Computed values

According to r²SCAN, the La-Ga-Sn compound La3Ga2Sn3 (Cmcm, No. 63) has a volume-normalised absorption cross-section of a small spherical particle in water over 400–700 nm of 13 μm²/μm³ and a volume-normalised absorption cross-section of a small spherical particle in water over 700–1350 nm of 4.6 μm²/μm³.

At the r²SCAN level, the Ti-Pd-Al compound Ti6PdAl (C2/m, No. 12) shows a heat of formation of -0.2 eV/atom.

According to r2SCAN+rVV10, the cesium indium aluminum chloride CsInAl2Cl8 (R-3, No. 148) has a heat of formation of -1.9 eV/atom.

According to r²SCAN, the Ti-V-Ir compound TiVIr2 (Cmcm, No. 63) has a plasma energy of 2.84 eV, an RMS Fermi velocity of 2.86 ×10⁵ m/s, a ρλ of 19.4 ×10⁻¹⁶ Ω m², a ħω_p,min of 2.66 eV, a largest principal plasma frequency of 3.04 eV and a resistivity–mean free path product along the best axis of 17.3 ×10⁻¹⁶ Ω m².

At the r²SCAN level, Zr4TiNi (P4/mcc) shows an electric field gradient (EFG) Vzz at zirconium nuclei of 7.64 ×10²¹ V/m², an EFG asymmetry parameter η at the Zr site of 0.03, a magnitude of the Zr quadrupole coupling constant of 32.5 MHz, a highest pure quadrupole resonance frequency of zirconium of 9.75 MHz, an electric field gradient (EFG) Vzz at titanium nuclei of -4.59 ×10²¹ V/m² and an EFG asymmetry parameter η at the Ti site of 0.00.

According to r2SCAN+rVV10, the tantalum telluride Ta5Te8 (C2/m, No. 12) has a cell volume per atom of 26 Å^3/atom.

At the r²SCAN level, LaRuPO (P4/nmm, No. 129) shows a visible light transmission (VLT) through a 10 nm film of 35 %, a width of the hyperbolic region of 0.42 eV and an interband ε2 averaged over 800–2500 nm of 2.3.

At the r²SCAN level, the calcium palladium neptunium selenide CaPdNpSe3 (P21/m, No. 11) shows a band center ε_4p − EF of occupied Se states of -2.92 eV.